First-principles data

| Compound | Space group | Case | Method | Remark | Result |
|---|---|---|---|---|---|
| additional C atom in a-Ta₄N₅ | - | in one cell, at the highest saddle of the easiest endless path, with nearby atoms N 1.50, Ta 2.02, Ta 2.06, Ta 2.37 Å away, without zero-point energy | DFT (r2SCAN) | not checked against measurements; for H in metallic glasses such barriers are mostly above the measured ones; a learned potential made the glass | activation energy of permeation (per atom, from diamond) 3.57 eV; activation energy of diffusion 3.40 eV |
| substrate-free MoS₂ monolayer with sulfur vacancies on 1/16 of its top-face S sites and adsorbed CH₄ | - | non-dissociative adsorption, θ = 0.72 nm⁻² | r2SCAN+rVV10 | - | deformation energy of the surface 0.00 eV; deformation energy of the adsorbate 0.00 eV; interaction energy of the deformed adsorbate and surface -0.17 eV; nonlocal dispersion term of the adsorption energy -0.12 eV; zero-point energy change on adsorption 0.01 eV; highest harmonic wavenumber of the adsorbate 3144 cm-1 |
| O(2×2)/Ru(0001) surface with hcp-site O at 1/4 ML coverage | - | surface O atom (bonded to Ru, and to Si of the adsorbate; 0.8 Å above the adsorbate-free surface's top heavy atom) beside reacted SiH2(NMe2)2 (split into C4H12N2Si (on O and Ru) and 2 × H (on Ru)), surface coverage 0.99 nm⁻² | RPBE ΔSCF on r2SCAN+rVV10 geometries | its lab check passed, but had no case like this; other products may be lower | core-level O 1s binding energy (from the Fermi level, calibrated to one measured line) 529.34 eV |
| gas-phase reaction Al(CH3CH(CH3)O)(CH3)2 + HOSiH2OSiH2OH → Al(OSiH2OSiH2OH)(CH3CH(CH3)O)(CH3) + CH4 | - | second reactant: a molecular model of a pair of neighbouring silanols; surface modeled: silica | r2SCAN-D4//ωB97X-D3(BJ) | not checked against measurements; a proton relay through the neighboring OH wasn't searched, and can be far lower | activation enthalpy at 298 K (from separated reactants, singlet path) -75.1 kJ/mol |
| underdense amorphous InGaZnO₄ of density 4.75 g/cm³ | - | In atom (bonded to 5 O; to 6 O without the defect; 2.43 Å from the defect) at an O vacancy (charge +2; the missing O was bonded to 1 In and 2 Ga; nearest metals Ga at 1.9 Å, Ga at 2.0 Å, In at 2.4 Å, Ga at 3.3 Å and Ga at 3.5 Å) | LAK on r2SCAN geometries | such values missed their lab check, which had only other elements; a learned potential made the glass | quadrupole coupling C_Q of ¹¹⁵In -69 MHz |
| atomic Cl on the (2×1)-reconstructed silicon (100) surface whose dimers each carry one NH₂ and one H, with NH₂ always on the same side of the row | - | coverage of 0.85 nm⁻² | rev-vdW-DF2//r2SCAN+rVV10 | not checked against measurements; a self-trapped state could be lower; the gap nearly closes, so it's sensitive to the cell and method; a bond of the surface opens | adsorption energy (negative if bound) -2.29 eV; adsorption energy (against half a free Cl2 molecule) -0.87 eV |
| SiHF₂/Mo(111) adsorption system | - | - | rev-vdW-DF2 | - | net Bader charge on the adsorbate -0.85 e; work function change on adsorption (one adsorbate per 1.2 nm²) 0.24 eV; highest harmonic wavenumber of the adsorbate 1425 cm-1 |
| wurtzite AlN | P63mc | Bi on Al's site, charge +2 | DFT-PBEsol | from a small supercell, whose images affect the defect strongly | distance from Bi to N (the 3 nearest N) 2.09 Å; stretching force constant between Bi and N (the 3 nearest N) 14.5 eV/Å²; distance from Bi to N (the 4th nearest N) 2.12 Å; stretching force constant between Bi and N (the 4th nearest N) 12.2 eV/Å² |